First-principles data

r²SCAN gives ScNi4In (Cmmm) a lattice parameter a of 4.816 Å, a unit-cell edge length b of 8.750 Å, a c-axis length of 4.061 Å, a crystallographic density D_x of 7.656 g cm⁻³, an average nearest-neighbor distance of 2.475 Å and a mean nearest-neighbour (NN) distance of indium for a coordination number of 8 of 2.564 Å. r²SCAN gives Li2ZnGeSe4 (I-42m) a calculated electronic band gap of 1.71 eV. In the lab, Li2ZnGeSe4 (monoclinic, Pc) shows a band gap of 1.86 eV. r²SCAN predicts that HgMg5S3Se3 (P3m1, #156) has a lowest Γ-point phonon frequency excluding acoustic modes (imaginary reported as negative) of 23.16 cm-1, a mean electronic dielectric constant ε_∞ of 4.639 and a mean long-wavelength refractive index of 2.154. DFT-LDA predicts that InBi2O4Br (P4/mmm, #123) has an E_f of -1.62 eV atom⁻¹. HSE gives Ta4CN (P-3m1, #164) a calculated electronic band gap of 0.00 eV. GGA-PBEsol predicts that CaTiV2O8 (I-4m2, #119) has a bulk modulus B of 146 GPa. rVV10 gives Ge2S2SeTe (P3m1, #156) a mean atomic volume of 23.4 Å^3/atom. DD-r2SCANH gives Cs2SeSO5 (P1, #1) a calculated lowest direct bandgap of 7.612 eV.